Computed values

Compound  System  Theory  Remark  Transition-state energy relative to the separated reactants [eV]  Energy barrier with respect to the adsorbed state [eV]
clean Cu(111)  reaction Ru(dmbd)(CO)3 → Ru(CO)3* + dmbd* (Ru(dmbd)(CO)3 = tricarbonyl(2,3-dimethylbutadiene)ruthenium) at a full inhibitor layer of 3-hexyne (bound by hexyne → C6H9* + ½ H2; 2.7 per nm²), less one molecule per cell,, supercell area of 1.48 nm²  r2SCAN+rVV10  not checked against measurements; an unconfirmed saddle; the inhibitors move aside, over an unknown barrier  0.26  1.14